First-principles data

Q: What does r²SCAN on r²SCAN+rVV10 geometries give for the reaction Si-O + H2S → Si-SH + H-O of one molecule with one Si-O bond in amorphous La2Si2O7 network (at one typical bond) (remark: barely checked against measurements; a learned potential made the glass; probably about 0.2 eV too low, to judge by coupled cluster on molecules; the search is unsure in glasses with a metal; many such bonds gave no path; a higher saddle may lie on the way)?
A: The TS energy (relative to the isolated molecule and bare glass) is 2.84 eV.

Q: What does HSE06 on r²SCAN geometries give for an O atom (bonded to 2 In and 2 Zn at 1.89 to 2.30 Å) in amorphous In-Zn mixed oxide with a molar In-to-Zn ratio of 1:2 (defect-free, quenched sample 7) (remark: such values missed their lab check; a learned potential made the glass)?
A: The ¹⁷O quadrupole coupling C_Q (eQV_zz/h) is -2.14 MHz.

Q: What does r²SCAN+rVV10 on rev-vdW-DF2 geometries give for an ordered monolayer of the carboxylic acid C13H23F3O2 (R-COOH → RCOO* + H*, R = 12,12,12-trifluorododecyl, H* on a surface anion) on bare GaN(10-10) (2.43 molecules per nm², 2 per cell) (remark: this kind of calculation missed its lab check; such changes were mostly too negative)?
A: The coating-induced work function change Δφ from the vacuum level shift under flat-band conditions is -0.52 eV.

Task: estimate the HSE06 on r²SCAN geometries result for an O atom (bonded to 4 In; 2.98 Å from the defect) at an O vacancy holding two H (charge +2; as one H on metal and a hydroxyl; the missing O was bonded to 3 In; nearest metals In at 2.0 Å, In at 2.3 Å, In at 2.7 Å, Zn at 2.8 Å and In at 3.5 Å) in amorphous In-Zn mixed oxide with a molar In-to-Zn ratio of 5:1 (remark: such values missed their lab check; a learned potential made the glass).
Answer: ¹⁷O quadrupole coupling C_Q (eQV_zz/h) 2.04 MHz

Q: What does r²SCAN give for an In atom (bonded to 5 O; to 6 O without the defect; 2.36 Å from the defect) at an O vacancy (charge 0; the missing O was bonded to 2 In and 2 Zn; nearest metals In at 1.3 Å, Zn at 2.1 Å, In at 2.4 Å, Zn at 3.1 Å and Zn at 3.1 Å) in In-Ga-Zn oxide (amorphous, 2:1:3 metal atomic ratio) (remark: such values missed their lab check, which had only other elements; a learned potential made the glass)?
A: The QCC C_Q for In-115 is 149 MHz and the asymmetry parameter η of the electric field gradient tensor is 0.64.

Q: What does r²SCAN give for a Zn atom (bonded to 4 O; 3.90 Å from the defect) at an O vacancy holding two H (charge 0; as two H on metals; the missing O was bonded to 1 Ga and 3 Zn; nearest metals Ga at 1.7 Å, Zn at 2.2 Å, Zn at 2.4 Å, Zn at 2.5 Å and Zn at 3.3 Å) in amorphous Ga-Zn mixed oxide with a molar Ga-to-Zn ratio of 1:2 (remark: not checked against measurements; a learned potential made the glass; includes a lasting rearrangement of the glass; with the core hole its sign may differ)?
A: The Zn 1s XPS binding energy shift (initial-state approximation) referenced to the mean of all Zn sites in the defect-free film is -0.17 eV and the initial-state Zn 1s core-level shift (CLS) from the same atom's binding energy in the pristine structure is 0.25 eV.

Task: estimate the PBEsol on HSE06 geometries result for the Tc_Zr defect in monoclinic zirconium dioxide (No. 14) (charge +1, spin 1, about C1 symmetry, nucleus: O with 1 Tc at 2.00 Å and 2 Zr at 2.10 to 2.11 Å, 2.0 Å from the atom with the most spin).
Answer: ¹⁷O isotropic hyperfine coupling constant -2.08 MHz, anisotropic part b of the ¹⁷O hyperfine interaction (A∥ = a_iso + 2b) -2.68 MHz, ¹⁷O NQCC -3.61 MHz and net unpaired spin inside the atomic Voronoi polyhedron 0.044 electrons

Q: What does HSE06 on r²SCAN geometries give for an O atom (bonded to 1 In and 2 Ga; 3.20 Å from the defect) at an O vacancy (charge +2; the missing O was bonded to 1 In and 2 Ga; nearest metals In at 1.9 Å, Ga at 2.2 Å, Ga at 2.7 Å, Ga at 3.4 Å and Ga at 3.5 Å) in In-Ga-Zn oxide (amorphous, 3:2:1 metal atomic ratio) (remark: such values missed their lab check; a learned potential made the glass; includes a lasting rearrangement of the glass)?
A: The ¹⁷O quadrupole coupling C_Q (eQV_zz/h) is 5.37 MHz.

Q: What does rev-vdW-DF2 give for the band of the Ge-H stretch of GeH2 bonded to Ge and Si (2 modes per cell) at the reacting site after the step Ge2H6(g) → Ge2H5* + H* (at two bonded surface atoms (bare Si and bare Si)) on otherwise H-saturated Si(110) surface (1.3 nm² cell) (remark: not checked against measurements; the product may have lower forms)?
A: The out-of-plane IR intensity per cell is 2.5 km/mol.

Q: What does LAK ΔSCF on r²SCAN geometries give for an O atom (of a hydroxyl; neighbours Zn at 2.01 Å (which has 4 O), In at 2.24 Å (4 O); H at 0.980 Å; 0.98 Å from the defect) at interstitial H (charge -1; as a hydroxyl; nearest metals Zn at 2.5 Å, Zn at 2.6 Å, In at 2.7 Å, In at 2.8 Å and In at 3.1 Å) in amorphous In-Ga-Zn oxide (In:Ga:Zn = 1:3:6) (remark: a learned potential made the glass; metals trap two of the electrons, and in HSE06 such forms are almost never as stable as charge +1; without the cell's charged background, about 0.2 eV higher per unit of positive charge)?
A: The core-electron binding energy shift ΔCEBE of O 1s from the O mean in the defect-free film is 0.38 eV.

Task: estimate the transition-state theory on RPBE with PBEsol's prefactor result for a single W adatom at a B step (with a triangular microfacet) of Ru(0001) (remark: the same calculation in r2SCAN+rVV10 missed its lab check on barriers; the adatom is metastable, as it's lower once it enters or rearranges the surface).
Answer: single-path hop rate of a step-attached adatom along the step foot at 25 °C 0.15 s⁻¹, single-path hop rate of a step-attached adatom along the step foot at 100 °C 62 s⁻¹, single-path hop rate of a step-attached adatom along the step foot at 250 °C 62000 s⁻¹ and single-path hop rate of a step-attached adatom along the step foot at 400 °C 2.8e+06 s⁻¹

Q: What does HISS give for N on O's site in bixbyite In2O3 (Ia-3) (net spin 0 μB at charge +1 and 1 μB at charge 0) (remark: one charge is never the lowest (negative U); a lower electronic state was found; such values missed their lab check)?
A: The reorganisation energy λ for q = +1, starting at the q = 0 equilibrium geometry is 2.28 eV.

Task: estimate the r²SCAN+rVV10 result for a surface O atom (bonded to Si; 3.6 Å below the adsorbate-free surface's top heavy atom) beside adsorbed atomic F on am-SiO2 with a surface OH concentration of 4.1 per nm² (coverage 0.69 per nm²) (remark: one small patch, and a learned potential made the glass; the surface is metastable, as it has a lower form; a bond of the surface opens).
Answer: internuclear distance of the oxygen-silicon bond 1.65 Å

Task: estimate the r²SCAN+rVV10 result for Pb adatom on free-standing O-doped 1H-WS2 monolayer (one upper-face S replaced by O) (at the transition state for passing through).
Answer: distance of closest approach between Pb and W atoms 2.46 Å and energy penalty for distorting the sheet 9.00 eV

Q: What does rev-vdW-DF2 give for AlH(CH3)2 adsorbed on Al-terminated γ-TiAl(110) precovered with 4.4 N(CH3)2 per nm² (1.37 nm² cell) (remark: the layer rearranges into a higher form than its reference, and a lower one may exist; an adsorbed state may be short-lived)?
A: The shortest bond from adsorbate Al to surface Al is 2.61 Å, the minimum adsorbate–surface Al–Ti distance is 2.78 Å, the minimum adsorbate–surface C–Al distance is 2.49 Å, the minimum adsorbate–surface H–Ti distance is 1.85 Å, the max. Al-C bond length (adsorbate) is 2.08 Å and the Al–H bond distance in the adsorbate is 1.84 Å.

Q: What does HISS give for O vacancy in the vicinity of the a-HfO2/a-La2O3 interface (5.8 Å into the amorphous La2O3 from interface 2, at a site bonded to 4 La) (remark: one site in one model; includes a wider rearrangement of the stack; not converged with the cell's size; the same calculation in HSE06 missed its lab check)?
A: The trap energy ET − EV for the +1/0 transition, with respect to the a-La2O3 valence band is 4.21 eV.

Task: estimate the optB86b-vdW on r²SCAN geometries result for the Pt_B defect in ZrB2 (zirconium diboride) (No. 191) (remark: not checked against measurements; may not be converged with the cell's size).
Answer: dissolution energy of Pt with elemental bulk Pt and B as reference states 3.71 eV

Task: estimate the optB88-vdW on rev-vdW-DF2 geometries result for an ordered monolayer of the amine C10H6F17N (R-NH2 → RNH2*, R = 1H,1H,2H,2H-perfluorodecyl) on bare θ-TaN(0001), ending in Ta (2.69 molecules per nm², 1 per cell) (remark: not checked against measurements; noisy by about 0.05 eV).
Answer: bare-surface work function Φ0 5.27 eV

Task: estimate the r²SCAN with HSE06 band edges result for the Mo_Al defect in ordered Ga0.75Al0.25P (No. 215) (an ordered alloy, with the pure elements as reservoirs) (remark: not checked against measurements).
Answer: formation energy with the Fermi level at midgap 2.85 eV and lowest-formation-energy charge state at midgap 0.00 e

Q: What does HSE06 (relaxed in HSE06) give for fluorine incorporated in place of oxygen in an amorphous oxide of In, Ga and Zn in the atomic ratio 5:1:3 (remark: a learned potential made the glass; not checked against measurements; some sites trap no further electrons; some of its traps are shallow in r2SCAN, and may ionise in a larger cell)?
A: The standard deviation of the (+1/-1) charge transition level over sites is 0.27 eV.

Task: estimate the r²SCAN+rVV10 on rescaled rev-vdW-DF2 geometries result for P substituting for one Si atom at a depth of 0.7 Å in Si/Ti-terminated TiSi(210) (axes b < c < a) (remark: the same calculation in rev-vdW-DF2 missed its lab check on pure metals).
Answer: formation energy of substitutional P at the Si site relative to PH3(g) − 3/2 H2(g) and Si(s) -0.93 eV and seg. energy (ref. like site at depth 5.0 Å, negative favors this site) -0.23 eV

Task: estimate the PBEsol on rescaled r²SCAN geometries result for one additional O atom incorporated in an amorphous Pd80Si20 matrix (mean over cells, most stable site half filled in equilibrium with ideal triplet O2 gas) (remark: not checked against measurements; a learned potential made the glass).
Answer: gas pressure at 25 °C as log₁₀(p/bar) -13.4, gas pressure at 100 °C as log₁₀(p/bar) -8.9 and gas pressure at 400 °C as log₁₀(p/bar) -1.1

Q: What does r²SCAN give for In migration by the vacancy mechanism in MoN (Pnma) (on Mo's site, paired with a vacancy of Mo, axes b < c < a) (remark: a structure wasn't relaxed in its final electronic state)?
A: The QTAIM (Bader) net atomic charge of In at the saddle point is 1.55 e, the m_In at the TS is 0.03 μ_B, the defect relaxation volume in the saddle-point configuration is 4.4 Å^3, the nearest indium-nitrogen distance at the transition state is 2.20 Å and the nearest indium-molybdenum distance at the transition state is 2.78 Å.

Q: What does TASK give for a Ga vacancy near the Al2O3/GaN(0001) interface (0.8 Å into the GaN from interface 1, the Ga face, (0001), of GaN against Al2O3) (remark: one site in one model; a metastable level in HSE06; includes a wider rearrangement of the stack; the same calculation in HSE06 missed its lab check)?
A: The Et − Ev (-1/-2), GaN is 1.37 eV.

Q: What does r²SCAN+rVV10 give for an F atom (in F4W; bonded to W; one of 4 alike) of the adsorbed product of the step O-H* + O-WF5* → (O)2WF4* + HF (earlier: WF6 binds at O-H and loses F as HF) on hydroxylated α-Al2O3(0001), with 15.3 bridging OH per nm² (coverage 0.73 per nm²) (remark: the product may have lower forms)?
A: The internuclear distance of the fluorine-tungsten bond is 1.89 Å and the height z (z = 0 at the top heavy atom of the adsorbate-free surface) is 2.3 Å.

Q: What does r²SCAN+rVV10 give for the reaction Y-O + HBr → Y-Br + H-O of one molecule with one Y-O bond in amorphous Y2O3 network (lowest found in a search over such bonds) (remark: this method missed its lab check on reaction energies; a learned potential made the glass; the search is unsure in glasses with a metal; the attacked bond doesn't fully break; includes a lasting rearrangement of the glass)?
A: The overall reaction energy from the free gas molecule and guest-free glass to the product (negative if downhill) is -1.66 eV.

Task: estimate the HISS result for H_i near the SiO2/Si0.75Ge0.25(001) interface, Si0.75Ge0.25 coherently strained to Si (0.6 Å into the amorphous SiO2 from interface 1, bonded to 1 Si at charge +1, bonded to 1 Si at charge -1, Fermi level at the VBM of Si0.75Ge0.25, against H2 molecules) (remark: one site in one model; includes a wider rearrangement of the stack; its rebonding leaves an atom further out short of a bond; not checked against measurements).
Answer: formation energy, charge state 0 0.24 eV and formation energy, charge state -1 1.52 eV

Q: What does r²SCAN with a full core hole give for an O atom (neighbours Ga at 1.99 Å (which has 5 O), In at 2.09 Å (4 O), In at 2.15 Å (5 O), In at 2.65 Å (6 O)) in amorphous In-Ga mixed oxide with a molar In-to-Ga ratio of 2:1 (defect-free, quenched sample 4, rearranged to a lower form, 1 eV broadening, energy scale calibrated to ZnO's measured peak) (remark: such values missed their lab check; a learned potential made the glass)?
A: The E_onset (O K-edge, σ = 0.25 Mb) is 530.79 eV, the O K-edge XAS intensity-weighted average energy (IWAE, 528–548 eV) is 538.31 eV, the photon energy of the 1st of 2 absorption maxima at the oxygen K edge is 532.7 eV and the absorption peak position E_peak at the O K edge (peak 2 of 2) is 539.8 eV.

Q: What does r²SCAN on HSE06 geometries give for Ga on Sn's site next to Ga on Sn's site in rutile SnO2 (P42/mnm) (charge -1, spin 1/2, about Cs symmetry, nucleus: Ga with 6 O at 1.94 to 2.17 Å, part of the defect, 2.17 Å from the atom with the most spin) (remark: the isotropic part lacks core polarization; in a test radical the isotropic part was over 25% off the all-electron value)?
A: The Fermi contact term for ⁶⁹Ga is -38.1 MHz and the axial hyperfine coupling constant b of ⁶⁹Ga (with A∥ = a + 2b) is -0.84 MHz.

Task: estimate the HSE06 on r²SCAN+rVV10 geometries result for antipolar orthorhombic (Pbca) ZrO2 with La on 6.25% of the cation sites and Mo on 3.12% of the cation sites (stress-free, one quasi-random Zr29La2MoO64 cell) (remark: not checked against measurements).
Answer: highest occupied level relative to that of the polar Pca2_1 phase, aligned at the anions -0.06 eV and ΔEC relative to the polar Pca21 phase (aligned at the anions) -0.07 eV

Task: estimate the PBEsol result for interstitial hydrogen at the metastable variant of the coincidence interface of θ-phase CuAl2(001) with Al termination and TaN(0001) with the WC structure and Ta termination (one solute atom per 1.08 nm², matched at 3:15 surface cells, rotated by 15°, TaN strained by 0.1% and -3.7%) (remark: the same calculation in r2SCAN missed its lab check; an idealized interface, with no sites tried inside the TaN; the clean interface may be only metastable; the fracture surfaces are metastable; the conductor would break within itself first).
Answer: Rice-Wang ΔW_sep per solute, solute retained on the cleaved CuAl2 surface (< 0 embrittling) -0.25 eV

Q: What does PBEsol ΔSCF on r²SCAN+rVV10 geometries give for a surface Hf atom (bonded to 6 O, and to O of the adsorbate; 1.5 Å below the adsorbate-free surface's top heavy atom) beside the adsorbed product of the step O-ZnEt* + H2O → O-Zn(OH)* + C2H6 (earlier: ZnEt2 binds at O-H and loses Et as C2H6) on hydroxylated monoclinic HfO2(-111), with 2.3 terminal OH and 2.3 bridging OH per nm² (coverage 0.76 per nm²) (remark: its lab check passed, but had no case like this; the product may have lower forms; less sure for a transition metal in a compound)?
A: The hafnium 4f7/2 core-electron binding energy shift (ΔCEBE) from the same level in the substrate is 0.13 eV.